DFT results

formula  case  method  remark  energy of the crystal that it was cut from relative to the bulk α (corundum, R-3c) phase [meV per cation]
free-standing θ-Al2O3(001) slab (C2/m) with 4 cation layers  pristine surface, indexed using lattice parameters 11.8, 2.9 and 5.6 Å  one-shot HSE06 on r²SCAN+rVV10 orbitals and geometries  not checked against measurements  45.1